Simulation summary

Within r2SCAN+U, MnVP2O7 (C2) is found to have a site-averaged Mn spin moment (incl. induced contributions) of 5 μB and a site-averaged V spin moment (incl. induced contributions) of 3 μB.
ZrScGe (P-62m) was studied in DFT (r2SCAN) (remark: With all its spins parallel, the crystal lies 23 meV per spin above this order in r2SCAN, which is far more than in the model. So its spins don't follow the model, and none of these values can be relied on), where its site-averaged Zr spin moment (incl. induced contributions) equals 1.4 μB.
Within DFT (r2SCAN), SrAgC<sub>2</sub>O<sub>6</sub> (C2/c) is found to have a site-averaged Ag spin moment (incl. induced contributions) of 0.90 μB.
manganese(II) fluoride (Pa-3) was studied in r2SCAN+U, where its site-averaged Mn spin moment (incl. induced contributions) equals 5 μB.
TcCdF<sub>6</sub> (R-3) was studied in DFT (r2SCAN), where its site-averaged Tc spin moment (incl. induced contributions) equals 3 μB.
PbFeIO6 (P312) was studied in DFT (r2SCAN), where its site-averaged Fe spin moment (incl. induced contributions) equals 5 μB.
AuCoV<sub>6</sub> (Pm-3) was studied in DFT (r2SCAN), where its site-averaged V spin moment (incl. induced contributions) equals 0.65 μB and its site-averaged Co spin moment (incl. induced contributions) equals 0.88 μB.
RuZnTeO<sub>6</sub> (P4<sub>2</sub>nm) was studied in DFT (r2SCAN), where its site-averaged Ru spin moment (incl. induced contributions) equals 2 μB.
Within DFT (r2SCAN), MnZnSe<sub>2</sub> (P3m1) is found to have a site-averaged Mn spin moment (incl. induced contributions) of 4.87 μB.
Within r2SCAN+U, RbBe2CrF8 (R-3) is found to have a site-averaged Cr spin moment (incl. induced contributions) of 3 μB.
MnCd<sub>2</sub>MgTe<sub>4</sub> (Pmm2) was studied in DFT (r2SCAN), where its site-averaged Mn spin moment (incl. induced contributions) equals 4.94 μB.
Within DFT (r2SCAN), BiBa<sub>3</sub>O<sub>6</sub> (R-3) is found to have a site-averaged O spin moment (incl. induced contributions) of 0.17 μB.